Ru<sub>4</sub>Co<sub>2</sub>CuNiAl<sub>4</sub> in C2/m by LAK (remark: doubtful: it includes the strain energy of another functional's geometry) => excess enthalpy over a mechanical mixture of Cmmm Ru<sub>2</sub>CoCuAl<sub>2</sub> and Cmmm Ru<sub>2</sub>CoNiAl<sub>2</sub> 5.773 meV/atom